DFT results

| crystal | symmetry | system | method | computed smallest direct gap [eV] |
|---|---|---|---|---|
| Ca3SnSe4 | No. 123 | (110)-oriented surface, t_film = 8.8 Å | LDA | 0.950 |